Calculated properties

Within r²SCAN+rVV10, a free-standing (011) film of 12 cation layers cut from polar orthorhombic (Pca21) Hf0.5Zr0.5O2 (polar axis c, Hf and Zr in alternate planes, with 1 × (OH⁻ added on the positive face and H⁺ added on the negative face) per 37 Å² cell) (remark: not checked against measurements) is found to have an average bond length d_avg in cation layer 7 counted from the face on the positive side of the polarization of 2.140 Å, an average bond length d_avg in cation layer 8 counted from the face on the positive side of the polarization of 2.140 Å, an average bond length d_avg in cation layer 9 counted from the face on the positive side of the polarization of 2.139 Å, an average bond length d_avg in cation layer 10 counted from the face on the positive side of the polarization of 2.137 Å, an average bond length d_avg in cation layer 11 counted from the face on the positive side of the polarization of 2.146 Å and an average bond length d_avg in cation layer 12 counted from the face on the positive side of the polarization of 2.087 Å.